Calculated properties

formula  symmetry  theory  remark  hole eff. mass (directional harmonic avg.) [mₑ]
ordered Ga0.4Al0.6As  R3m  DFT-r2SCAN  -  0.206
CdHgH3F  Amm2  PBE+D3(BJ)  -  0.482
Rb3K3Cu2O2  P-4m2  DFT-PBE  doubtful: the gap is so narrow that the bands may be inverted  1.125
SrAl2SnO6  Imm2  DFT-PBE  -  1.351